TlNpSe₂Cl (space group #11)
functional: r²SCAN+rVV10
energy above hull: 64 meV/atom
cohesive energy: 4.22 eV/atom
density: 6.78 g/cm³
formation energy with spin-orbit coupling: -1.385 eV/atom

InTaS₂ (space group #187)
functional: r²SCAN
remark: metallic, and in good metals electrons carry most of the heat
electronic thermal conductivity by Wiedemann Franz at 300 K: 17 W/(m K)
bulk over shear modulus: 1.78
longitudinal sound speed: 3.75 km/s
transverse sound speed: 2.12 km/s
mean sound speed: 2.36 km/s
Debye temperature: 255 K
minimum lattice thermal conductivity: 0.59 W/(m K)

Sc₂ZrNi₂ (space group #127)
functional: r²SCAN
states at the Fermi level per eV per atom of its element (Sc 3d): 0.79
states at the Fermi level per eV per atom of its element (Zr 4d): 0.94
states at the Fermi level per eV per atom of its element (Ni 3d): 0.44

Cs₂TiBr₂F₄ (space group #139)
functional: HSE
calculated band gap: 4.07 eV